Simulation summary

Al₅RhZr (P4/mmm, tetragonal), -1.6% biaxial strain in the (100) plane by AM05 -> density of states within about 0.2 eV of the Fermi level 0.321 states/eV per atom
LiCo₂Si (Fm3̄m, cubic), on the lattice of Co2FeSi by PET-OMat-S (machine-learned potential) -> longitudinal speed of sound in a polycrystal 6.404 km/s, transverse speed of sound in a polycrystal 3.941 km/s, elastic Debye temperature 580.6 K
Sc₂MgO₄ (Cmce, orthorhombic) by DFT (PBEsol) -> mean electron mass 1.11 electron masses
ordered Cs₀.₅K₁.₅S (P4̄m2, tetragonal) by vdW-DF-C09 -> mean electron mass 0.34 electron masses